Compound  Symmetry  Case  Functional  Remark  Result
hexagonal Si2Ta  P6222, no. 180  Au diffusion via vacancies, Si-substitutional, in a pair with V_Si, rich limits at Δμ_i = 0 or zero vacancy formation energy, whichever is reached first, without other compounds  PBEsol on r²SCAN geometries  the same calculation in r2SCAN missed its lab check; diffusion in real samples may be far faster  diffusion activation energy at the equilibrium vacancy concentration under Ta-rich conditions 2.30 eV; diffusion activation energy at the equilibrium vacancy concentration under Si-rich conditions 3.17 eV
MoO2I* on O-precovered Mo(110), 10.7 O nm⁻²  -  periodic surface cell of 1.12 square nanometres  optB88-vdW//rev-vdW-DF2  the same calculation in rev-vdW-DF2 missed its lab check on clean surfaces; the layer rearranges into a higher form than its reference, and a lower one may exist; the layer has a lower arrangement that the search missed  adsorption energy ΔE_ads (exothermic negative) -4.08 eV
gaseous GeH(NMe2)2  -  name: bis(dimethylamido)hydridogermanium  ωB97M-V without VV10//ωB97X-D3(BJ)  not checked against measurements  mean electronic polarisability at zero frequency 16.7 Å^3
Zn/Ti co-substituted wurtzite Al0.67Sc0.33N with cation-site fractions of 8.33% Zn and 8.33% Ti  -  stress-free, Al24Sc16Ti4Zn4N48 SQS supercell, one configuration  DFT-PBEsol  -  longitudinal acoustic velocity along c (open circuit) 7.59 km/s
gas-phase oxidative addition Ir(C2H4)Cp + HI → IrH(C2H4)CpI  -  -  PW6B95-D3(BJ)//ωB97X-D3(BJ)  the same calculation in ωB97M-V missed its lab check on transition metals' reaction enthalpies  298 K reaction enthalpy -222.8 kJ mol⁻¹
Zr-doped monoclinic HfO2 (space group P21/c), 25% of cation sites, with the dopants filling adjacent cation planes one after another normal to the b axis of the polar phase  -  relaxed lattice, Hf24Zr8O64 simulation cell  DFT (LDA)  not checked against measurements  mean electronic dielectric constant 5.06
a stack of α-In2Se3-type In2S3 (fourfold side up), α-In2Se3-type In2S3 (fourfold side down) and α-In2Se3-type In2S3 (fourfold side up) (bottom to top) in AcBbA BcCaB CbAaC stacking  -  sites lettered from the bottom, anions in capitals  r²SCAN+rVV10  not checked against measurements  energy of the top of the valence band measured from the vacuum level on the upper side, at 0.39 of the distance from Γ to K -5.680 eV; wavefunction weight on layer 1 from the bottom at the valence band edge E_v 0.00 %; wavefunction weight on layer 2 from the bottom at the valence band edge E_v 50 %; wavefunction weight on layer 3 from the bottom at the valence band edge E_v 50 %; conduction band minimum at Γ relative to the top vacuum level -4.387 eV; layer-resolved CBM weight (layer 1, numbered bottom to top) 40 %
OH-terminated amorphous Ta2O5 (4.7 OH nm⁻²)  -  reaction O-H* + Hf(MeCp)2Me2 → O-Hf(MeCp)Me2* + MeCpH (Hf(MeCp)2Me2 = dimethylbis(methylcyclopentadienyl)hafnium), 1.27 nm² periodic slab model  HSE06-D3(BJ)//r²SCAN+rVV10  r2SCAN+rVV10 missed its lab check on barriers; one patch of a glass that a learned potential made; the slab has a lower form  activation energy from the adsorbed state 1.49 eV; transition-state energy relative to the separated reactants -0.21 eV